Calculations on an oxygen–silicon divacancy (Va_O–Va_Si) in zircon-type HfSiO₄ (charge -3, spin 1/2, about Cs symmetry, nucleus: Si with 4 O at 1.63 Å, 2.93 Å from the atom with the most spin) with HSE06 (remark: the isotropic part lacks core polarization) yield a ²⁹Si a_iso of -47.9 MHz and a ²⁹Si dipolar hyperfine coupling T (A∥ = a_iso + 2T) of -0.86 MHz.

Calculations on bcc Mo(111) with a flat, clean surface (primitive surface cell) with r²SCAN + Boltzmann transport (remark: this method missed its lab check) yield a drift-momentum loss fraction 1 − p on electron scattering (specular = 0) of 0.938, a one surface's contribution to (ρ − ρ0)d in a thick film of 10.83 μΩ cm nm, a complement of the specularity parameter, 1 - p, before structural relaxation (0 for specular scattering) of 0.901 and a thickness-normalized surface resistivity contribution, Δρ·t per surface, thick film, hypothetical perfectly diffuse surface of 11.55 μΩ cm nm.

Calculations on the reaction AlI* → Al* + I* on Al-terminated γ-TiAl(110) with rev-vdW-DF2 (remark: this method puts whole depositions too far uphill) yield a ΔE of reaction with adsorbates at infinite separation of 0.74 eV.

With r²SCAN+rVV10//rev-vdW-DF2, we obtain for the SiHCl₂* → SiHCl* + Cl* step on the Ni-terminated δ-Ni₂Si(100) slab (axes b < a < c) (remark: not checked against measurements) a ΔE of reaction with adsorbates at infinite separation of -0.02 eV.

Calculations on a Ga atom (bonded to 5 O; 3.61 Å from the defect) at an O vacancy holding two H (charge 0; as two H on metals; the missing O was bonded to 1 In and 2 Ga; nearest metals Ga at 1.9 Å, In at 2.4 Å, In at 3.1 Å, Ga at 3.3 Å and Ga at 3.4 Å) in a-In-Ga-O (cation ratio In:Ga = 1:2) with r2SCAN (remark: such values missed their lab check; a learned potential made the glass; includes a lasting rearrangement of the glass) yield a C_Q(⁷¹Ga) of -13.1 MHz and an asymmetry parameter η of the electric field gradient tensor of 0.74.

With r2SCAN, we obtain for amorphous indium gallium zinc oxide (In:Ga:Zn = 4:2:3 in atomic ratio) with interstitial oxygen (at a site where it rests at charge 0 as a peroxide ion, with O bonded to In at 2.11 Å, In at 2.29 Å, and O bonded to In at 2.17 Å, In at 2.21 Å) (remark: a learned potential made the glass; not checked against measurements, and a related check on crystals missed; the RPA puts such levels lower in energy; one site in one model) a (0/2-) thermodynamic transition level below the conduction band edge of 0.37 eV.

Calculations on a molybdenum substitutional on silicon in 4H-SiC (on the quasi-cubic site of Si, net spin 2 μB at charge 0 and 3 μB at charge -1) with r2SCAN (remark: the spin is unsure; one charge would lose its carrier to a band) yield a generalised configuration coordinate offset ΔQ between the 0 and -1 charge states of 0.67 amu^½ Å and a max. atomic displacement, 0/-1 of 0.04 Å.

With CCSD(T)//PBE0-D3(BJ), we obtain for the gas-phase reaction [Cu(OH)]2 → 2 Cu(OH) (remark: not checked against measurements; a large T1 diagnostic) a ΔH_diss(298 K) of 218.5 kJ/mol.

With r2SCAN, we obtain for polar orthorhombic (Pca21) ZrO2 with Ga on 6.25% of the cation sites and compensating vacancies on 1.56% of the O sites (stress-free, one quasi-random Zr30Ga2O63 cell) (remark: not checked against measurements) an ε∞ (mean) of 4.96.

With LC-ωPBE-D3(BJ)/SMD//B3LYP-D4, we obtain for the aqueous oxidation of the Si-H bond of Si(OSiH3)(SiH3)(OH)-H (a cluster model of silicon with oxygen) by HO2⁻ (3 further explicit waters, etchant at 1 mol/L, multistep oxidation) (remark: this method missed its lab check) a ΔG(separated reactants → reactant complex) at 25 °C of -15.8 kJ/mol, a ΔG‡(TS1) vs. separated reactants (Si–O formation, 25 °C) of 27.0 kJ/mol, a Gibbs free energy of the intermediate (adduct) relative to the separated reactants at 25 °C of -0.4 kJ/mol, a free energy of the second transition state (formation of the H-O bond with cleavage of the Si-H and O-O bonds) with respect to the isolated reactants at 25 °C of 64.4 kJ/mol and a free energy of the product complex with respect to the isolated reactants at 25 °C of -460.2 kJ/mol.

With LAK on r²SCAN geometries, we obtain for an O atom (bonded to 3 Ga at 1.82 to 1.87 Å) in amorphous Ga₂O₃ (defect-free, quenched sample 2) (remark: such values missed their lab check; a learned potential made the glass) a ¹⁷O quadrupolar coupling constant C_Q of 4.96 MHz.

With transition-state theory on r²SCAN+rVV10, we obtain for the reaction Si-CH3 + NH3 → Si-NH2 + CH4 of one molecule with one Si-CH3 bond in amorphous Si₃₆N₂₂C₂₈H₅₄ (SiCN:H, [H] = 39 at.%) (at one 1.87 Å bond picked as typical, with the attacked Si bonded to 2 N and 2 C, and the leaving C to 3 H and 1 Si at angles of 107°, 111° and 115° to the bond) (remark: not checked against measurements; the glass is a bond-switching model; other bonds change too; no tunnelling or back reaction) a log10 per-bond rate (s⁻¹, equilibrated with 1 bar of gas, 400 °C) of -11.4 and a log10 per-bond rate (s⁻¹, equilibrated with 1 bar of gas, 900 °C) of -4.0.

With ωB97M-V/SMD//B3LYP-D4 with no outer waters, we obtain for [SnCl₄(OH)₂]2− in water (octahedral, singlet) an IAO charge on Sn of 1.51 e, an IAO charge per coordinated Cl (avg.) of -0.59 e, an IAO group charge averaged over the hydroxide ligands of -0.58 e and a most positive H atomic charge (IAO) of 0.379 e.

Calculations on the gas-phase reaction IrF6 + NH3 → IrF5(NH2) + HF with PBE0-D3(BJ) (remark: not checked against measurements; a ground state's spin is unsure) yield a ΔH_rxn at 298 K of -71.8 kJ/mol and a reaction entropy at 298 K and 1 bar of 18 J/(mol K).

With LAK on r²SCAN geometries, we obtain for Si₃Ge (P-4m2) at a substitutional C doping level of 1.5×10²¹/cm³ (12.5% of Ge positions) (ordered alloy, periodic array of neutral dopants, at the undoped r2SCAN lattice, no spin-orbit coupling) (remark: not checked against measurements) an energy of the conduction valley at 0.33 of the way from Γ to Z relative to the band edge (undoped host) of 0.156 eV and a change on doping in the energy of the conduction valley at 0.33 of the way from Γ to Z relative to the band edge of 0.012 eV.

With HSE06 on r²SCAN geometries, we obtain for a Ga atom (neighbours O at 1.87, 1.92, 1.95, 1.95 and 1.97 Å; nearest metal Ga at 2.87 Å; 4.58 Å from the defect) at an O vacancy (charge +1; the missing O was bonded to 3 Ga; nearest metals Ga at 1.6 Å, Ga at 1.9 Å, Ga at 2.7 Å, Zn at 3.2 Å and Zn at 3.2 Å) in amorphous Ga-Zn oxide (Ga:Zn = 1:1) (remark: a learned potential made the glass; this form is never the stable one in HSE06) a local s spin magnetization inside the PAW sphere of 0.001 electrons, a p-orbital spin population in the atom's PAW sphere of 0.002 electrons and an on-site d spin population (PAW sphere) of 0.001 electrons.